DFT results

Crystal & Symmetry & Case & Theory & Remark & Result \\
\hline
hcp scandium(10-11) surface & P63/mmc & outermost layer Sc, subsurface Sc & r2SCAN & - & local magnetic moment of the topmost Sc atoms 0.60 μ_B \\
Fe2O2(TeO3) & P21/c & (10-1) facet, outermost layer O, subsurface O and Fe & r2SCAN+U & - & local magnetic moment of the topmost Fe atoms 3.63 μ_B \\
BaMnSbF & P4/nmm & (101) surface, ending in Sb over MnF & r2SCAN+rVV10 & - & local magnetic moment of the topmost Mn atoms 4.16 μ_B \\
SrFe(AsO4)2 & C2/m & (100) surface, ending in O over O and As & r2SCAN+U & - & local magnetic moment of the topmost Fe atoms 3.85 μ_B \\
CoPO3F·3H2O & P-1 & (101) surface, ending in 2 H (out of OH2) over O, FH, O (out of OH2) and OH & r2SCAN+U+rVV10 & - & local magnetic moment of the topmost Co atoms 2.62 μ_B \\
CuCo(PO4)2(001) surface & P21/m & outermost layer O, subsurface P & r2SCAN & The electron affinity lies outside the usual range, so it may be wrong & local magnetic moment of the topmost Co atoms 2.76 μ_B \\
NiTi4S8(20-1) surface & C2/m & outermost layer half a layer of Ni, subsurface 4 S & r2SCAN & - & local magnetic moment of the topmost Ni atoms 0.02 μ_B \\
Heusler Co2FeGe(110) surface & Fm-3m & outermost layer Co2FeGe, subsurface Co2FeGe & r2SCAN & - & local magnetic moment of the topmost Fe atoms 3.16 μ_B; local magnetic moment of the topmost Co atoms 1.57 μ_B \\